Simulation summary

r²SCAN predicts that NbVWMo3 in #11 has a unscreened plasma energy of free electrons of 6.72 eV, a least unscreened plasma energy over polarisations of 6.37 eV, a lowest plasmon of 11.31 eV, a plasmonic quality −ε1/ε2 at 633 nm of 0.07, a sunlight absorbed by an opaque piece of 34 % and a daylight through a 10 nm film of 15 %. r²SCAN predicts that Hf3TaAl8 in #160 has a unscreened plasma energy of free electrons of 3.50 eV, a least unscreened plasma energy over polarisations of 3.44 eV, a lowest plasmon of 17.31 eV, a sunlight absorbed by an opaque piece of 42 %, a daylight through a 10 nm film of 15 % and a width of hyperbolic range of 0.00 eV. r²SCAN gives 6H-barium ruthenate in #194 a unscreened plasma energy of free electrons of 1.57 eV, a least unscreened plasma energy over polarisations of 1.23 eV, a sunlight absorbed by an opaque piece of 72 %, a daylight through a 10 nm film of 81 %, a width of hyperbolic range of 0.00 eV and a mean interband ε2 from 800 to 2500 nm of 11. r²SCAN+rVV10 gives La8As4Se3S in #166 a unscreened plasma energy of free electrons of 4.04 eV, a lowest plasmon of 1.47 eV, a width of clear window above plasmon of 0.50 eV, a sunlight absorbed by an opaque piece of 58 %, a daylight through a 10 nm film of 66 % and a width of hyperbolic range of 0.00 eV.